Calculations on hcp Y in P63/mmc with AM05 yield a density of states within about 0.2 eV of the Fermi energy of 1.943 states/eV per atom and an average band velocity magnitude at EF of 2.769 10⁵ m/s. With DFT-PBEsol, we obtain for a 2D sheet of Mn2VSbTe5 (+1% biaxial strain in its plane) a density of states within about 0.2 eV of the Fermi energy of 0.605 states/eV per atom, a degree of spin polarisation around EF of 54.35 %, a maximum spin magnetic moment on a single atom of 4.074 Bohr magnetons, a strain energy per atom of 0.684 meV per atom and a mean in-plane stress (σxx + σyy)/2 (negative in compression) of 1.021 N/m.